Simulation summary

r2SCAN gives LaHfSbO6 (P312) a Pugh's ratio B/G of 2.44, a v_l of 5.61 km s⁻¹, a shear wave velocity of 2.89 km s⁻¹, an average speed of sound of 3.24 km s⁻¹, a Debye temperature of 396 K and a glass limit of κ_lat of 1.1 W/(m·K).

r2SCAN gives Pd8Au2In (C2/m) a zz component of the In electric-field-gradient tensor in its principal axis system of -1.06 ×10²¹ V/m², a quadrupole asymmetry parameter for indium of 0.05, a modulus of the indium nuclear quadrupole coupling e²Qq/h of 19.7 MHz and a highest-frequency In NQR line of 3.29 MHz.

r2SCAN predicts that Sr2Au4Zn5 intermetallic (Fmmm, no. 69) has a minimum Au–Zn interatomic distance of 2.59 Å and a minimum Sr–Au interatomic distance of 3.24 Å.

r2SCAN+rVV10 predicts that C14H11N2NdO11 (P-1, no. 2) (remark: 4f levels left out) has a formation energy relative to the convex hull of 161 meV per atom and a crystallographic density D_x of 2.29 g/cm3.

r2SCAN predicts that BaCuO7Te2 (Ama2, no. 40) has a conduction-band effective mass of 2.20 m_0.

r2SCAN+rVV10 gives As3SnTe4Y8 (R-3m, no. 166) a reflectance at 450 nm of 33 %, a reflectance at 550 nm of 27 %, a reflectance at 633 nm of 29 % and a reflectance at 650 nm of 29 %.

HSE06 predicts that the manganese vanadium oxide MnV5O12 (C2, no. 5) has a magnitude of the largest Mn magnetic moment within atomic spheres of 4.11 μB and a magnitude of the largest V magnetic moment within atomic spheres of 1.90 μB.

r2SCAN gives BaPd2Cu3 intermetallic (P6/mmm, no. 191) an imaginary dielectric function ε_2 (interband only) at 0.5 eV of 3.5, an imaginary dielectric function ε_2 (interband only) at 0.75 eV of 14, an imaginary dielectric function ε_2 (interband only) at 1 eV of 24, an imaginary dielectric function ε_2 (interband only) at 1.25 eV of 26, an imaginary dielectric function ε_2 (interband only) at 1.5 eV of 24 and an imaginary dielectric function ε_2 (interband only) at 2 eV of 13.

r2SCAN+rVV10 predicts that AgNTe2 (Cmmm) has an imaginary dielectric function ε_2 (interband only) at 0.5 eV of 56, an imaginary dielectric function ε_2 (interband only) at 0.75 eV of 14, an imaginary dielectric function ε_2 (interband only) at 1 eV of 6.4, an imaginary dielectric function ε_2 (interband only) at 1.25 eV of 14, an imaginary dielectric function ε_2 (interband only) at 1.5 eV of 11 and an imaginary dielectric function ε_2 (interband only) at 2 eV of 3.1.

r2SCAN predicts that the yttrium iridium gallium silicide YIr2GaSi (P4/nmm, no. 129) has a Drude plasma energy ħΩ_p of 4.42 eV, a root-mean-square Fermi velocity of 4.86 ×10⁵ m/s, a figure of merit ρ_0λ of 13.3 ×10⁻¹⁶ Ω m², a minimum unscreened plasma frequency of 3.85 eV, a max. plasma freq. of 4.68 eV and a resistivity–mean free path product along the best axis of 12.1 ×10⁻¹⁶ Ω m².

r2SCAN gives the rubidium strontium neptunium oxide RbSr2NpO6 (P21/c, no. 14) a n(O 2p) per atom summed over filled states of 4.8 and a VBM-referenced center of mass of the occupied O 2p partial DOS of -1.72 eV.

r2SCAN gives Y2Ni4GaSn3 intermetallic (P-4m2, no. 115) a mean atoms-in-molecules (AIM) charge on Y of 1.73 e, a mean atoms-in-molecules (AIM) charge on Ni of -0.67 e, a mean atoms-in-molecules (AIM) charge on Ga of -0.09 e and a mean atoms-in-molecules (AIM) charge on Sn of -0.24 e.

r2SCAN+rVV10 shifted to the HSE06 gap gives C10H7F2MnO2 (P-1, no. 2) a principal refractive index at 589 nm (axis inclined 33° to c) of 1.77, a principal refractive index at 589 nm (33° from b) of 1.83 and a refractive index at 589 nm in a direction 29° from the a axis of 1.89.

r2SCAN+rVV10 predicts that C5H3N3OS (C2/c) has a formation energy relative to the convex hull of 389 meV per atom, an E_coh of 4.99 eV/atom and a crystallographic density D_x of 1.67 g/cm3.

r2SCAN shifted to the HSE06 gap gives the indium tin fluoride InSnF7 (P21/c, no. 14) a long-wavelength limit of the optical refractive index n_∞ of 1.49, a high-frequency dielectric constant of 2.23, a real refractive index (589 nm) of 1.50, an optical anisotropy Δn in the long-wavelength limit of 0.007, a 589 nm birefringence of 0.007 and a V-number of 71.

r2SCAN gives Hf2ZrC2 (R-3m) an electronic density of states at the Fermi level N(E_F) of 0.49 per eV per atom.

r2SCAN + spin-orbit coupling predicts that the manganese hafnium nitride MnHfN2 (I41/amd, no. 141) has a magnetic anisotropy constant K of 0.61 MJ/m³, an anisotropy energy E_ani of 0.17 meV per magnetic atom, an anisotropy field of 1.3 T, a magnetic hardness parameter κ of 0.76, a theoretical maximum energy product of 262 kJ/m³ and a total spin magnetisation (μ₀M_spin) of 1.15 T.

r2SCAN+rVV10 predicts that C8H10N2OS (P-1, no. 2) has a pressure coefficient of the band gap dE_g/dP of -107 meV/GPa, a calculated bandgap volume deformation potential α_V of 1.40 eV, a calculated volume deformation potential of the minimum direct band gap of 1.29 eV and a bulk modulus of elasticity of 13.1 GPa.

r2SCAN predicts that the yttrium nickel zinc silicide Y2NiZnSi2 (Pmm2, no. 25) has a minimum Ni–Si interatomic distance of 2.25 Å, a minimum Zn–Si interatomic distance of 2.37 Å, a minimum Y–Si interatomic distance of 3.00 Å and a minimum Y–Ni interatomic distance of 3.02 Å.

r2SCAN predicts that the lanthanum titanium arsenide LaTiAs2 (R-3m, no. 166) has an imaginary dielectric function ε_2 (interband only) at 3 eV of 12 and an imaginary dielectric function ε_2 (interband only) at 5 eV of 9.9.

r2SCAN gives Np2CmO6 (P-3m1) a local magnetic moment on Np of 2.24 μB and a Cm local moment m_Cm of 6.43 μB.

r2SCAN predicts that AgZn6Ga8 intermetallic (R-3, no. 148) has a cell volume per atom of 17.0 A^3/atom.

r2SCAN gives Y2Co2AlSn3 intermetallic (Cm, no. 8) a ρ × λ (worst axis) of 43.6 ×10⁻¹⁶ Ω m².

HSE06 gives Ag2GeMnTe4 (Pmn21, no. 31) a calculated E_gap of 0.96 eV.